DFT results

Ag2Hf2O5 (P4/mmm, no. 123), on the lattice of Na2Hf2O5; PBE (remark: doubtful); average DOS within approximately ±0.2 eV of the Fermi level 0.057 states/eV per atom
Mg2CoAg (P4/mmm, no. 123); r2SCAN (remark: doubtful); average DOS within approximately ±0.2 eV of the Fermi level 0.461 states/eV per atom
SiC (P3m1); PBEsol; average DOS within approximately ±0.2 eV of the Fermi level 0.174 states/eV per atom
VNbCP (R3m, no. 160); BLYP; average DOS within approximately ±0.2 eV of the Fermi level 0.599 states/eV per atom; Fermi velocity averaged over the Fermi surface 3.363 10⁵ m/s